Calculated properties

With HISS, we obtain for interstitial O near the monoclinic ZrO2(001)/amorphous SiO2 interface (3.6 Å into the monoclinic ZrO2 from interface 1, bonded to 1 O + 3 Zr at charge +2, bonded to 3 Zr at charge -2) (remark: one site in one model; a metastable level in HSE06; its depth differs with its charge; the same calculation in HSE06 missed its lab check) a +2/+1 transition energy with respect to the valence-band top of monoclinic ZrO2 of 2.57 eV.